| compound | symmetry | method | remark | result |
|---|---|---|---|---|
| CaAu | Pnma, no. 62 | DFT (PBE) | - | E_f -0.8 eV per atom |
| 4H polytype of SiC containing 10^19.1 B dopant atoms/cm³ after growth at 2200 °C in a 10^−1 bar hydrogen ambient with anion share 0.9 | - | r²SCAN | hydrogen from H2 or its compound with the anion, whichever gives it the lower chemical potential | log10 of the hole concentration in cm⁻³ 18.28; acceptor energy level 0.165 eV; dopant supersaturation -0.587 eV |
| threefold vacancy beside Ti in HfO2 at Δμ(O) = −3.7 eV | - | r²SCAN (Freysoldt) | - | structural relaxation energy associated with the first electron 1.03 eV; photoionization energy of the first trapped electron 2.87 eV; E_b 0.436 eV |
| KTeF5 | Pbcm | DD-r²SCANH with spin-orbit coupling | - | excess of the smallest direct bandgap over the fundamental bandgap at the DD-r2SCANH level 0.22 eV |